We ran r2SCAN+rVV10 on an iron dopant on an iridium site in Cr5Ir in P4/mmm, no. 123 (1/4 substitution) (remark: doubtful) and found that its electronic density of states near the Fermi level (within about 0.4 eV) is 0.570 states/eV per atom, its degree of spin polarisation around EF is 76.81 %, its total spin moment ms of the cell is 11.15 Bohr magnetons and its maximum spin magnetic moment on a single atom is 2.703 Bohr magnetons.